Computed values

The B–Ge complex (B_{Si}–Ge_{Si}) in 4H-SiC in P63mc (4H polytype, charge 0, spin 1/2, on the hexagonal site of Si and the hexagonal site of Si, about C1 symmetry, nucleus: Si with 4 C at 1.86 to 1.89 Å, 1.86 Å from the atom with the most spin, the higher in isotropic coupling's size of 2 such) was studied in HSE06 (remark: the isotropic part lacks core polarization), where its weakest principal silicon-29 hyperfine coupling equals 25.8 MHz, its ²⁹Si principal hyperfine coupling constant (intermediate in magnitude) equals 26.5 MHz and its silicon-29 hyperfine interaction along the principal axis of strongest coupling equals 28.3 MHz.